DFT results

When Ti5O2 in C2/m is calculated with r2SCAN with spin-orbit coupling, the inversion energy by r2SCAN (negative if inverted) is -0.08 eV. When SC16 gallium monoarsenide is calculated with r2SCAN with spin-orbit coupling, the inversion energy by r2SCAN (negative if inverted) is -0.29 eV. When BeCu2GeTe4 in I-4 is calculated with r2SCAN with spin-orbit coupling, the inversion energy by r2SCAN (negative if inverted) is 0.29 eV. We ran r2SCAN with spin-orbit coupling on Ag5Cl7 in P-1 and found that its inversion energy by r2SCAN (negative if inverted) is 0.03 eV.